When monoclinic Hf0.5Zr0.5O2, space group P21/c, doped with scandium (6.25% of cation sites) and containing 1.56% compensating oxygen vacancies (on a (001) polar-phase template at +3% epitaxial strain, in its own energetically favored orientation, one Hf15Zr15Sc2O63 quasirandom configuration) is calculated with DFT (r2SCAN) (remark: not checked against measurements), the tr(ε^S)/3 (static, relative) is 19.2, the static out-of-plane κ at fixed strain, long and twofold axes in the film plane is 20.7, the average high-frequency dielectric constant ε∞ is 4.65, the lowest principal clamped static permittivity ε^S is 16.6, the intermediate principal value of the clamped static dielectric tensor is 20.0 and the highest principal component of the static clamped-strain permittivity is 20.8.